Computed values

amorphous form of InGaZnO$_4$, Zn atom (bonded to 4 O; 3.54 Å from the defect) at an O vacancy (charge +2; the missing O was bonded to 1 Ga and 3 Zn; nearest metals Zn at 2.1 Å, Zn at 2.1 Å, Ga at 2.1 Å, Zn at 2.3 Å and Ga at 3.1 Å) by r²SCAN (remark: not checked against measurements; a learned potential made the glass; without the cell's charged background, about 0.2 eV higher per unit of positive charge; with the core hole its sign may differ) -> Zn 1s XPS binding energy shift (initial-state approximation) referenced to the mean of all Zn sites in the defect-free film 0.02 eV, initial-state Zn 1s core-level binding energy shift relative to the same atom in the defect-free structure -0.08 eV